{"compound": "[In(NH3)3(H2O)3]³⁺(aq)", "system": "octahedral, singlet", "method": "ωB97M-V/SMD//B3LYP-D4 with no outer waters", "WBI(In–NH3)": 0.40, "Wiberg bond index for In–O(aqua)": 0.28}